First-principles data

CuZrTiS₄ in Imma, no. 74 / HSE06 / calculated min. direct gap 0.49 eV
ScMgHfFe in P4mm, no. 99 / r2SCAN / shortest Hf–Fe bond length 2.65 Å / shortest Sc–Fe bond length 2.80 Å / shortest Mg–Hf bond length 3.19 Å
Tl₂BaCr₂O₈ in R3̄m, no. 166 / r2SCAN / thallium electric field gradient (Vzz) -1.59 ×10²¹ V/m² / EFG asymmetry (Tl) 0.00 / barium electric field gradient (Vzz) -19.1 ×10²¹ V/m² / EFG asymmetry (Ba) 0.00 / absolute value of eQV_zz/h at the barium nucleus 109 MHz / highest Ba NQR frequency 54.6 MHz
TiSnSe₂ in P6₃/mmc, no. 194 / r2SCAN / interband contribution to ε2 at 3 eV 8.0 / interband contribution to ε2 at 5 eV 7.9
Sr3La2YTe6 in C2/m / r2SCAN+rVV10 / DOS at EF with SOC 0.45 per eV per atom
Ag3SnF8 in C222 / r2SCAN / magnetization 0.054 T / spin polarisation P(EF) -95 %
YAgSe2 in P-3m1 / r2SCAN / shortest Y–Se bond length 2.87 Å / shortest Ag–Se bond length 2.91 Å
Pt₇GaGe₂Bi₂ in I4/mmm, no. 139 / r2SCAN / absolute value of eQV_zz/h at the bismuth nucleus 63.6 MHz / highest Bi NQR frequency 10.6 MHz
RaPdTeO₆ in P312, no. 149 / r2SCAN / calculated min. direct gap 1.97 eV / calculated band gap with SOC 1.92 eV
MgIr₃(SO₄)₆ in R3, no. 146 / r2SCAN / bare plasma frequency ωpl 0.36 eV / Fermi velocity vF (rms) 0.47 ×10⁵ m/s / ρλ 216 ×10⁻¹⁶ Ω m² / minimum plasma frequency 0.34 eV / largest principal plasma frequency 0.39 eV / resistivity–mean free path product along the best axis 206 ×10⁻¹⁶ Ω m²
RhPTe in Pca2₁, no. 29 / r2SCAN / formation enthalpy -0.59 eV/atom
C12H21BrO3 in P-1 / r2SCAN+rVV10 / V/N 8.4 Å³/atom
TiV2Ir in F-43m / r2SCAN / V/N 14.1 Å³/atom
Cu₇Te₄ in P3̄m1, no. 164 / r2SCAN / mean net atomic charge of Cu from Bader analysis 0.17 e / mean net atomic charge of Te from Bader analysis -0.30 e
CH₈N₁₀ in P1̄, no. 2 / r2SCAN+rVV10 / formation enthalpy 0.02 eV/atom
NiPd5Ga2 in Pbam / r2SCAN / number of electrons in occupied 3d states per Ni atom 8.7 / nickel 3d band centre (filled states only, Fermi level at zero) -2.02 eV / number of electrons in occupied 4d states per Pd atom 9.3 / palladium 4d band centre (filled states only, Fermi level at zero) -3.06 eV / number of electrons in occupied 4s states per Ga atom 1.2 / gallium 4s band centre (filled states only, Fermi level at zero) -6.85 eV